Simulation summary

compound & symmetry & theory & mass per unit volume [g/cm^3] & average nearest-neighbour interatomic distance [angstrom] & cell parameter a [angstrom] & unit-cell edge length c [angstrom] & ⟨dNN⟩ (Cr site, 3-fold coordination) [angstrom] \\
\hline
CrTa₂HfC₃ & R3m, rhombohedral & r2SCAN & 12.41 & 2.160 & 3.143 & 29.48 & 2.012 \\